Cd2Hg2ZnS5 [R3m], -1.5% biaxial strain in the (0001) plane
functional: DFT-PBEsol
lowest zone-center optical phonon frequency (negative if imaginary): 20.72 cm⁻¹

AlCuNiTi [F4̄3m], biaxially strained by +1% in the (001) plane
functional: DFT-PBEsol
lowest zone-center optical phonon frequency (negative if imaginary): 128.9 cm⁻¹

La₆AsPSe₄ [C2/m]
functional: DFT-r2SCAN
lowest zone-center optical phonon frequency (negative if imaginary): 77.94 cm⁻¹

AlNiRuTi [F4̄3m]
functional: DFT-PBEsol
lowest zone-center optical phonon frequency (negative if imaginary): 196.7 cm⁻¹
electron-phonon interaction constant lambda: 0.294
mean free path of electrons at 300 K: 5.146 nm

α-MgCl₂ [R3̄m]
functional: PET-MAD-S 1.6+D3(BJ) (machine-learned potential)
lowest zone-center optical phonon frequency (negative if imaginary): 161.7 cm⁻¹

Ni₂YSi₂ [I4/mmm]
functional: DFT-PBEsol
lowest zone-center optical phonon frequency (negative if imaginary): 140.8 cm⁻¹

Tl₃La₃S₃TeSe₂ [Cm], applied [100]–[010] shear of +3.6%
functional: DFT-r2SCAN
lowest zone-center optical phonon frequency (negative if imaginary): 29.67 cm⁻¹
relative permittivity εr (electronic contribution, averaged over directions): 6.846
orientationally averaged refractive index in the long-wavelength limit: 2.616

Pt₂CoSi₆ [P3̄m1]
functional: PET-OMat-S (machine-learned potential)
lowest zone-center optical phonon frequency (negative if imaginary): 36.26 cm⁻¹